Calculated properties

ωB97M-V/SMD//B3LYP-D4 gives the aqueous reaction of HF plus H3O⁺ with B(OH)F-OSi(OH)3 (a cluster representing borosilicate glass) that breaks the B-O bond (associative reaction path, 1 M etchant as a preformed complex, 3 added explicit waters) (remark: this method missed its lab check; rough, as its top isn't a saddle) a gas-phase electronic part of the Gibbs energy barrier at 25 °C of 49.2 kJ/mol, a continuum solvation part of the Gibbs energy barrier at 25 °C of -3.4 kJ/mol, a zero-point part of the Gibbs energy barrier at 25 °C of -2.1 kJ/mol, a thermal enthalpy part of the Gibbs energy barrier at 25 °C of -1.1 kJ/mol and an entropic (-TΔS) part of the Gibbs energy barrier at 25 °C of 2.3 kJ/mol.
ωB97M-V/SMD//B3LYP-D4 gives the aqueous cleavage of the Sn-O bond of Sn(OH)3-OIn(OH)2(H2O) (a cluster model of an oxide of In, Ga, Zn or Sn, such as IGZO or ITO) by H2O2 (keeping its O-O bond) (1 M etchant, 3 more waters treated explicitly, bond from the metal to the incoming group forms first) (remark: this method missed its lab check; the metal has fewer neighbors than in many solids, so may react far more easily than its film; the metal may hold too few waters; ωB97M-V's barriers on metals are below measured ones; forms with a further bridge, which can be much lower, were left out) a gas-phase electronic part of the Gibbs energy barrier at 25 °C of -2.9 kJ/mol, a continuum solvation part of the Gibbs energy barrier at 25 °C of 39.8 kJ/mol, a zero-point part of the Gibbs energy barrier at 25 °C of 3.8 kJ/mol, a thermal enthalpy part of the Gibbs energy barrier at 25 °C of -2.0 kJ/mol and an entropic (-TΔS) part of the Gibbs energy barrier at 25 °C of 4.1 kJ/mol.
ωB97M-V/SMD//B3LYP-D4 predicts that the aqueous oxidation of the Ge-Ge bond of GeH2F-GeH3 (a cluster model of germanium) by H2O2 (3 further explicit waters, etchant at 1 mol/L, multistep oxidation) (remark: this method missed its lab check; ωB97M-V's barriers for Ge and SiGe are far above those from measured etch rates) has a gas-phase electronic part of the Gibbs energy barrier at 25 °C of 55.9 kJ/mol, a continuum solvation part of the Gibbs energy barrier at 25 °C of 26.1 kJ/mol, a zero-point part of the Gibbs energy barrier at 25 °C of -0.5 kJ/mol, a thermal enthalpy part of the Gibbs energy barrier at 25 °C of 1.9 kJ/mol and an entropic (-TΔS) part of the Gibbs energy barrier at 25 °C of 47.3 kJ/mol.
ωB97M-V/SMD//B3LYP-D4 predicts that the aqueous cleavage of the Si-Si bond of SiH-Si at a corner of a ten-atom cage cut from silicon and capped with H, as on a (111) face (a cluster model of silicon) by HF2⁻ (3 further explicit waters, etchant at 1 mol/L, associative path) (remark: this method missed its lab check; a lower path may exist) has a gas-phase electronic part of the Gibbs energy barrier at 25 °C of -9.9 kJ/mol, a continuum solvation part of the Gibbs energy barrier at 25 °C of 77.0 kJ/mol, a zero-point part of the Gibbs energy barrier at 25 °C of -2.2 kJ/mol, a thermal enthalpy part of the Gibbs energy barrier at 25 °C of 5.5 kJ/mol and an entropic (-TΔS) part of the Gibbs energy barrier at 25 °C of 42.4 kJ/mol.
ωB97M-V/SMD//B3LYP-D4 gives the aqueous cleavage of the Si-O bond of Si(OH)3-OSiH3 (a cluster model of SiO2) by water (1 further explicit water, in pure water, associative path) (remark: this method missed its lab check) a gas-phase electronic part of the Gibbs energy barrier at 25 °C of 58.2 kJ/mol, a continuum solvation part of the Gibbs energy barrier at 25 °C of -3.6 kJ/mol, a zero-point part of the Gibbs energy barrier at 25 °C of 11.1 kJ/mol, a thermal enthalpy part of the Gibbs energy barrier at 25 °C of -8.9 kJ/mol and an entropic (-TΔS) part of the Gibbs energy barrier at 25 °C of 55.8 kJ/mol.
ωB97M-V/SMD//B3LYP-D4 gives Si-N bond breaking by aqueous N(CH3)4⁺/OH⁻ etchant in the Si nitride model cluster Si(NH2)2F-NHSiH3 (associative reaction path, 1 M etchant as a preformed complex, 3 added explicit waters) (remark: this method missed its lab check; probably overstates the barrier, as another protonated group would leave first; ωB97M-V's Si-N barriers are far below those from measured etch rates) a gas-phase electronic part of the Gibbs energy barrier at 25 °C of 70.7 kJ/mol, a continuum solvation part of the Gibbs energy barrier at 25 °C of -6.2 kJ/mol, a zero-point part of the Gibbs energy barrier at 25 °C of -14.1 kJ/mol, a thermal enthalpy part of the Gibbs energy barrier at 25 °C of -0.7 kJ/mol and an entropic (-TΔS) part of the Gibbs energy barrier at 25 °C of 1.9 kJ/mol.
ωB97M-V/SMD//B3LYP-D4 predicts that oxidative attack by aqueous H2O2 on the Ge–H bond of the Ge model cluster Ge(GeH3)(OH)2-H (3 extra explicit waters, c(etchant) = 1 mol/L, oxidation in one step) (remark: this method missed its lab check; B3LYP-D4 and ωB97M-V disagree, so the saddle may be misplaced; probably too high, as this functional overestimates saddles with a long O-O bond; ωB97M-V's barriers for Ge and SiGe are far above those from measured etch rates) has a gas-phase electronic part of the Gibbs energy barrier at 25 °C of 46.4 kJ/mol, a continuum solvation part of the Gibbs energy barrier at 25 °C of 65.0 kJ/mol, a zero-point part of the Gibbs energy barrier at 25 °C of -3.1 kJ/mol, a thermal enthalpy part of the Gibbs energy barrier at 25 °C of -0.9 kJ/mol and an entropic (-TΔS) part of the Gibbs energy barrier at 25 °C of 54.6 kJ/mol.
ωB97M-V/SMD//B3LYP-D4 gives the aqueous cleavage of the Si-Cl bond of Si(OSiH3)3-Cl (a cluster model of SiO2 with leftover Cl) by acid hydrolysis with H3O⁺ (1 M etchant, 3 more waters treated explicitly, associative channel) (remark: this method missed its lab check; probably too high, as the hydronium must stay beside the bond) a gas-phase electronic part of the Gibbs energy barrier at 25 °C of 24.4 kJ/mol, a continuum solvation part of the Gibbs energy barrier at 25 °C of -27.9 kJ/mol, a zero-point part of the Gibbs energy barrier at 25 °C of 14.7 kJ/mol, a thermal enthalpy part of the Gibbs energy barrier at 25 °C of -6.5 kJ/mol and an entropic (-TΔS) part of the Gibbs energy barrier at 25 °C of 74.2 kJ/mol.
ωB97M-V/SMD//B3LYP-D4 gives the aqueous cleavage of the Si-H bond of Si(OSiH3)3-H (a cluster model of silicon's native oxide) by H3PO4 (3 further explicit waters, etchant at 1 mol/L, associative path) (remark: this method missed its lab check) a gas-phase electronic part of the Gibbs energy barrier at 25 °C of -43.4 kJ/mol, a continuum solvation part of the Gibbs energy barrier at 25 °C of 87.3 kJ/mol, a zero-point part of the Gibbs energy barrier at 25 °C of 1.3 kJ/mol, a thermal enthalpy part of the Gibbs energy barrier at 25 °C of -6.5 kJ/mol and an entropic (-TΔS) part of the Gibbs energy barrier at 25 °C of 74.7 kJ/mol.
ωB97M-V/SMD//B3LYP-D4 predicts that the aqueous cleavage of the Si-C bond of Si(CH2SiH3)F2-CH2SiH3 (a cluster model of SiC or SiCO) by OH⁻ (3 further explicit waters, etchant at 1 mol/L, associative path) (remark: this method missed its lab check) has a gas-phase electronic part of the Gibbs energy barrier at 25 °C of 128.7 kJ/mol, a continuum solvation part of the Gibbs energy barrier at 25 °C of 4.5 kJ/mol, a zero-point part of the Gibbs energy barrier at 25 °C of -10.6 kJ/mol, a thermal enthalpy part of the Gibbs energy barrier at 25 °C of 0.3 kJ/mol and an entropic (-TΔS) part of the Gibbs energy barrier at 25 °C of -1.7 kJ/mol.
ωB97M-V/SMD//B3LYP-D4 gives the breaking of the germanium–germanium bond in Ge(GeH3)(SiH3)(OH)-GeH3 (a molecular model of SiGe) by the F⁻ ion in water (reactants plus 3 explicit H2O, etchant conc. 1 M, direct non-adduct route) (remark: this method missed its lab check; ωB97M-V's barriers for Ge and SiGe are far above those from measured etch rates) a gas-phase electronic part of the Gibbs energy barrier at 25 °C of 5.9 kJ/mol, a continuum solvation part of the Gibbs energy barrier at 25 °C of 78.8 kJ/mol, a zero-point part of the Gibbs energy barrier at 25 °C of -8.5 kJ/mol, a thermal enthalpy part of the Gibbs energy barrier at 25 °C of -0.6 kJ/mol and an entropic (-TΔS) part of the Gibbs energy barrier at 25 °C of 56.6 kJ/mol.
ωB97M-V/SMD//B3LYP-D4 gives the aqueous GeF3-OGe(OH)3 + H3PO4 reaction (Ge–O cleavage, GeO2 cluster model) (1 M etchant, 3 more waters treated explicitly, associative channel) (remark: this method missed its lab check) a gas-phase electronic part of the Gibbs energy barrier at 25 °C of 14.3 kJ/mol, a continuum solvation part of the Gibbs energy barrier at 25 °C of 35.1 kJ/mol, a zero-point part of the Gibbs energy barrier at 25 °C of -1.7 kJ/mol, a thermal enthalpy part of the Gibbs energy barrier at 25 °C of -1.7 kJ/mol and an entropic (-TΔS) part of the Gibbs energy barrier at 25 °C of 2.7 kJ/mol.
ωB97M-V/SMD//B3LYP-D4 gives the aqueous cleavage of the Si-H bond of SiH-H on an edge of a ten-atom cage cut from silicon and capped with H, as on a (100) face (a cluster model of silicon) by OH⁻ (1 M etchant, 3 more waters treated explicitly, associative channel) (remark: this method missed its lab check) a gas-phase electronic part of the Gibbs energy barrier at 25 °C of -75.3 kJ/mol, a continuum solvation part of the Gibbs energy barrier at 25 °C of 75.7 kJ/mol, a zero-point part of the Gibbs energy barrier at 25 °C of 6.1 kJ/mol, a thermal enthalpy part of the Gibbs energy barrier at 25 °C of -2.4 kJ/mol and an entropic (-TΔS) part of the Gibbs energy barrier at 25 °C of 60.6 kJ/mol.
ωB97M-V/SMD//B3LYP-D4 gives Si-O bond breaking by H3PO4(aq) plus H3O⁺(aq) in SiO2 modeled as a Si(OH)3-OSiH3 cluster (associative reaction path, 1 M etchant as a preformed complex, 3 added explicit waters) (remark: this method missed its lab check; a lower path may exist) a gas-phase electronic part of the Gibbs energy barrier at 25 °C of 13.8 kJ/mol, a continuum solvation part of the Gibbs energy barrier at 25 °C of -15.9 kJ/mol, a zero-point part of the Gibbs energy barrier at 25 °C of 8.6 kJ/mol, a thermal enthalpy part of the Gibbs energy barrier at 25 °C of -3.6 kJ/mol and an entropic (-TΔS) part of the Gibbs energy barrier at 25 °C of 64.2 kJ/mol.
ωB97M-V/SMD//B3LYP-D4 gives Ge–Sn bond oxidation in GeH2(OH)-SnH3 (GeSn model cluster) by aqueous HO2⁻ (3 extra explicit waters, c(etchant) = 1 mol/L, oxidation in one step) (remark: this method missed its lab check) a gas-phase electronic part of the Gibbs energy barrier at 25 °C of -80.7 kJ/mol, a continuum solvation part of the Gibbs energy barrier at 25 °C of 97.2 kJ/mol, a zero-point part of the Gibbs energy barrier at 25 °C of 2.4 kJ/mol, a thermal enthalpy part of the Gibbs energy barrier at 25 °C of 1.6 kJ/mol and an entropic (-TΔS) part of the Gibbs energy barrier at 25 °C of 47.7 kJ/mol.
ωB97M-V/SMD//B3LYP-D4 predicts that the aqueous-phase Ge–Ge cleavage reaction of Ge(GeH3)2F-GeH3 (a cluster model for Ge) with F⁻ (1 M etchant, 3 more waters treated explicitly, associative channel) (remark: this method missed its lab check; ωB97M-V's barriers for Ge and SiGe are far above those from measured etch rates) has a gas-phase electronic part of the Gibbs energy barrier at 25 °C of 0.4 kJ/mol, a continuum solvation part of the Gibbs energy barrier at 25 °C of 76.0 kJ/mol, a zero-point part of the Gibbs energy barrier at 25 °C of -5.8 kJ/mol, a thermal enthalpy part of the Gibbs energy barrier at 25 °C of -3.1 kJ/mol and an entropic (-TΔS) part of the Gibbs energy barrier at 25 °C of 63.6 kJ/mol.
ωB97M-V/SMD//B3LYP-D4 predicts that the aqueous cleavage of the Ti-N bond of Ti(NH2)3-NHTi(NH2)3 (a cluster model of a nitrogen-rich nitride of Ti) by HF with H3O⁺ (3 further explicit waters, etchant at 1 mol/L, its parts already together, a path on which the metal first binds the new group) (remark: this method missed its lab check; the vibrations don't confirm a saddle; a lower path may exist; the metal has fewer neighbors than in many solids, so may react far more easily than its film; the metal may hold too few waters; ωB97M-V's barriers on metals are below measured ones; forms with a further bridge, which can be much lower, were left out) has a gas-phase electronic part of the Gibbs energy barrier at 25 °C of 62.5 kJ/mol, a continuum solvation part of the Gibbs energy barrier at 25 °C of 72.1 kJ/mol, a zero-point part of the Gibbs energy barrier at 25 °C of -12.3 kJ/mol, a thermal enthalpy part of the Gibbs energy barrier at 25 °C of -0.8 kJ/mol and an entropic (-TΔS) part of the Gibbs energy barrier at 25 °C of 3.3 kJ/mol.
ωB97M-V/SMD//B3LYP-D4 gives Si–O bond scission in aqueous Si(OSiH3)F2-OSiH3, a molecular model of SiO2, by H2O with the aid of H3PO4 (1 M etchant, 3 more waters treated explicitly, associative channel) (remark: this method missed its lab check) a gas-phase electronic part of the Gibbs energy barrier at 25 °C of -18.8 kJ/mol, a continuum solvation part of the Gibbs energy barrier at 25 °C of 6.4 kJ/mol, a zero-point part of the Gibbs energy barrier at 25 °C of 6.2 kJ/mol, a thermal enthalpy part of the Gibbs energy barrier at 25 °C of -3.4 kJ/mol and an entropic (-TΔS) part of the Gibbs energy barrier at 25 °C of 66.6 kJ/mol.
ωB97M-V/SMD//B3LYP-D4 gives the wet chemical oxidation of the Si-Si bond in silicon (cluster model SiH2(OH)-SiF3) by aqueous HO2⁻ (3 additional explicit water molecules, 1 M etchant, stepwise oxidation) (remark: this method missed its lab check) a gas-phase electronic part of the Gibbs energy barrier at 25 °C of 40.5 kJ/mol, a continuum solvation part of the Gibbs energy barrier at 25 °C of -3.3 kJ/mol, a zero-point part of the Gibbs energy barrier at 25 °C of -2.8 kJ/mol, a thermal enthalpy part of the Gibbs energy barrier at 25 °C of -2.1 kJ/mol and an entropic (-TΔS) part of the Gibbs energy barrier at 25 °C of 5.1 kJ/mol.
ωB97M-V/SMD//B3LYP-D4 gives the aqueous cleavage of the Ge-Te bond of GeH2(OH)-TeGeH3 (a cluster model of GeTe) by HBr (3 further explicit waters, etchant at 1 mol/L, its parts already together, direct path with no adduct) (remark: this method missed its lab check; the vibrations don't confirm a saddle) a gas-phase electronic part of the Gibbs energy barrier at 25 °C of -47.7 kJ/mol, a continuum solvation part of the Gibbs energy barrier at 25 °C of 51.0 kJ/mol, a zero-point part of the Gibbs energy barrier at 25 °C of 6.2 kJ/mol, a thermal enthalpy part of the Gibbs energy barrier at 25 °C of 2.1 kJ/mol and an entropic (-TΔS) part of the Gibbs energy barrier at 25 °C of 50.6 kJ/mol.
ωB97M-V/SMD//B3LYP-D4 predicts that Si-N hydrolysis in Si(NH2)3-NHSiH3 (SiN cluster model, aqueous, F⁻-assisted) (1 M etchant, 3 more waters treated explicitly, associative channel) (remark: this method missed its lab check; ωB97M-V's Si-N barriers are far below those from measured etch rates) has a gas-phase electronic part of the Gibbs energy barrier at 25 °C of 23.4 kJ/mol, a continuum solvation part of the Gibbs energy barrier at 25 °C of 6.2 kJ/mol, a zero-point part of the Gibbs energy barrier at 25 °C of 0.3 kJ/mol, a thermal enthalpy part of the Gibbs energy barrier at 25 °C of -5.5 kJ/mol and an entropic (-TΔS) part of the Gibbs energy barrier at 25 °C of 64.5 kJ/mol.
ωB97M-V/SMD//B3LYP-D4 predicts that the aqueous cleavage of the Si-O bond of Si(OH)3-OH by HF (3 further explicit waters, etchant at 1 mol/L, associative path) (remark: this method missed its lab check) has a gas-phase electronic part of the Gibbs energy barrier at 25 °C of -17.8 kJ/mol, a continuum solvation part of the Gibbs energy barrier at 25 °C of 16.2 kJ/mol, a zero-point part of the Gibbs energy barrier at 25 °C of 13.1 kJ/mol, a thermal enthalpy part of the Gibbs energy barrier at 25 °C of -3.1 kJ/mol and an entropic (-TΔS) part of the Gibbs energy barrier at 25 °C of 55.6 kJ/mol.
ωB97M-V/SMD//B3LYP-D4 predicts that In–N bond cleavage in In(OH)F(H2O)-NHIn(OH)2(H2O) (a cluster model of InN) by F⁻ in aqueous solution (1 M etchant, 3 more waters treated explicitly, bond from the metal to the incoming group forms first) (remark: this method missed its lab check; the metal has fewer neighbors than in many solids, so may react far more easily than its film; the metal may hold too few waters; ωB97M-V's barriers on metals are below measured ones; forms with a further bridge, which can be much lower, were left out) has a gas-phase electronic part of the Gibbs energy barrier at 25 °C of 18.1 kJ/mol, a continuum solvation part of the Gibbs energy barrier at 25 °C of 49.1 kJ/mol, a zero-point part of the Gibbs energy barrier at 25 °C of -2.5 kJ/mol, a thermal enthalpy part of the Gibbs energy barrier at 25 °C of -1.6 kJ/mol and an entropic (-TΔS) part of the Gibbs energy barrier at 25 °C of 2.1 kJ/mol.
ωB97M-V/SMD//B3LYP-D4 predicts that the aqueous cleavage of the Si-F bond of Si(SiH3)3-F (a cluster model of silicon after a halogen's etch) by OH⁻ (2 further explicit waters, etchant at 1 mol/L, associative path) (remark: this method missed its lab check; rough, as its top isn't a saddle) has a gas-phase electronic part of the Gibbs energy barrier at 25 °C of -22.2 kJ/mol, a continuum solvation part of the Gibbs energy barrier at 25 °C of 2.3 kJ/mol, a zero-point part of the Gibbs energy barrier at 25 °C of 6.9 kJ/mol, a thermal enthalpy part of the Gibbs energy barrier at 25 °C of 2.8 kJ/mol and an entropic (-TΔS) part of the Gibbs energy barrier at 25 °C of 43.5 kJ/mol.